{"formula": "cubic ZnS (F-43m) with Al on 3.12% of the Zn sites (8.0×10²⁰ cm⁻³)", "case": "periodic array of neutral dopants, at the undoped r2SCAN lattice, no spin-orbit coupling", "xc": "HSE06 on r²SCAN geometries", "remark": "this method missed its lab check", "theoretical change in the band gap on doping (between the host-like band edges) [eV]": -0.074}
{"formula": "Zn-doped γ-InSe (space group R3m), 6.25% Zn on the In sublattice, 1.1×10²¹ cm⁻³", "case": "bulk layered crystal, periodic array of neutral dopants, site beside 3 Se and 1 In (in its layer's lower half, along z), at the undoped r2SCAN+rVV10 lattice, site symmetry 3m, no spin-orbit coupling", "xc": "r²SCAN on r²SCAN+rVV10 geometries", "remark": "the same calculation in HSE06 missed its lab check; another form is close in energy, and other methods may prefer it", "theoretical change in the band gap on doping (between the host-like band edges) [eV]": -0.088}
{"formula": "GaP:Cd (F-43m, N_Cd = 3.9×10²⁰ cm⁻³, 1.56% of Ga sites)", "case": "periodic array of neutral dopants, at the undoped r2SCAN lattice, no spin-orbit coupling", "xc": "r2SCAN meta-GGA", "remark": "the same calculation in HSE06 missed its lab check", "theoretical change in the band gap on doping (between the host-like band edges) [eV]": -0.059}
{"formula": "beryllium-doped GaAlAs2 (P-4m2) with [Be_Al] = 1.4×10²¹ cm⁻³ (12.5% of that sublattice)", "case": "ordered alloy, periodic array of neutral dopants, at the undoped r2SCAN lattice, no spin-orbit coupling", "xc": "TASK on r²SCAN geometries", "remark": "the same calculation in HSE06 missed its lab check", "theoretical change in the band gap on doping (between the host-like band edges) [eV]": -0.065}
{"formula": "cubic SrTiO3:Ge (Pm-3m) with Ge_Ti on 3.7% of Ti sites, 6.2×10²⁰ cm⁻³", "case": "periodic array of neutral dopants, at the undoped r2SCAN lattice, no spin-orbit coupling", "xc": "TASK on r²SCAN geometries", "remark": "the same calculation in HSE06 missed its lab check", "theoretical change in the band gap on doping (between the host-like band edges) [eV]": 0.010}
{"formula": "CdTe:N (F-43m, N_N = 9.0×10²⁰ cm⁻³, 6.25% of Te sites)", "case": "periodic array of neutral dopants, at the undoped r2SCAN+rVV10 lattice, no spin-orbit coupling", "xc": "r2SCAN meta-GGA", "remark": "the same calculation in HSE06 missed its lab check", "theoretical change in the band gap on doping (between the host-like band edges) [eV]": -0.354}
{"formula": "anatase TiO2 (I41/amd) with Hf on 3.12% of the Ti sites (9.1×10²⁰ cm⁻³)", "case": "periodic array of neutral dopants, at the undoped r2SCAN lattice, no spin-orbit coupling", "xc": "r2SCAN meta-GGA", "remark": "the same calculation in HSE06 missed its lab check", "theoretical change in the band gap on doping (between the host-like band edges) [eV]": 0.032}
{"formula": "GaSb:Te (F-43m, N_Te = 5.5×10²⁰ cm⁻³, 3.12% of Sb sites)", "case": "periodic array of neutral dopants, at the undoped r2SCAN+rVV10 lattice, no spin-orbit coupling", "xc": "TASK on r²SCAN geometries", "remark": "the same calculation in HSE06 missed its lab check", "theoretical change in the band gap on doping (between the host-like band edges) [eV]": 0.000}
{"formula": "Sb-doped GaN (P63mc, 2.78% of N sites substituted, 1.2×10²¹ cm⁻³)", "case": "periodic array of neutral dopants, at the undoped r2SCAN lattice, no spin-orbit coupling", "xc": "LAK on r²SCAN geometries", "remark": "the same calculation in HSE06 missed its lab check; other states lie between the host-like edges", "theoretical change in the band gap on doping (between the host-like band edges) [eV]": 0.189}
{"formula": "BP:Se (F-43m, N_Se = 6.7×10²⁰ cm⁻³, 1.56% of P sites)", "case": "periodic array of neutral dopants, at the undoped r2SCAN lattice, no spin-orbit coupling", "xc": "LAK on r²SCAN geometries", "remark": "the same calculation in HSE06 missed its lab check", "theoretical change in the band gap on doping (between the host-like band edges) [eV]": -0.023}
{"formula": "Zn2SnO4 (P4122) with 6.25% of the O sites occupied by F (3.1×10²¹ cm⁻³)", "case": "periodic array of neutral dopants, site beside 3 Zn and 1 Sn, at the undoped r2SCAN lattice, site symmetry 1, no spin-orbit coupling", "xc": "HSE06 on r²SCAN geometries", "remark": "this method missed its lab check; another form is close in energy, and other methods may prefer it", "theoretical change in the band gap on doping (between the host-like band edges) [eV]": -0.457}